Calculated properties

r2SCAN meta-GGA run on Na3Gd(CO3)3 (Ama2), at T = 300 K finished: frequency at 90% cumulative lattice thermal conductivity = 141 cm-1
r2SCAN+U run on quadruple perovskite CaCu3Mn4O12 (Im-3), at 300 K finished: frequency at 50% cumulative lattice thermal conductivity = 81 cm-1, frequency at 90% cumulative lattice thermal conductivity = 237 cm-1
r2SCAN+U run on Fe2(HPO3)3 (P63/m), at 600 K finished: frequency at 90% cumulative lattice thermal conductivity = 177 cm-1
r2SCAN+rVV10 run on Pt(SO4)2 (C2/m), at T = 300 K finished: frequency at 50% cumulative lattice thermal conductivity = 70 cm-1, frequency at 90% cumulative lattice thermal conductivity = 248 cm-1